formula & symmetry & case & functional & computed direct band gap [eV] \\
\hline
C₁₀H₈N₂S₂ & P2₁/c, No. 14 & under 1.5 GPa pressure & r2SCAN+D4 & 3.040 \\